First-principles data

Compound  Space group  Functional  Modulus of rigidity [GPa]  E [GPa]  Poisson's ratio  Theoretical density [g/cc]  Bulk modulus B [GPa]  AU  observed
Sr₃Mn₄Ge₄  No. 217  r2SCAN  35.0  85.8  0.23  5.16  52.0  0.36  -
YNi₂Si  No. 62  r2SCAN  59.0  155  0.31  6.47  138  0.12  -
La₃Ni₂B₂N₃  No. 139  r2SCAN  71.6  186  0.30  7.06  152  0.02  density = 6.942 g/cm³ (tetragonal, calculated from X-ray cell)
RhPd₈  No. 139  r2SCAN  69.3  185  0.34  11.8  190  0.67  -
YScMn₂Ge₂C  No. 8  r2SCAN  60.4  151  0.25  5.83  98.3  0.56  -
Mg₂GeBr₆  No. 162  r2SCAN+rVV10  11.4  28.8  0.27  4.03  18.3  2.7  -
Bi₂GaO₅  No. 15  r2SCAN  34.5  91.4  0.33  7.61  83.8  1.1  -
CsTaI₆  No. 15  r2SCAN+rVV10  8.4  21.0  0.25  5.52  13.8  0.19  -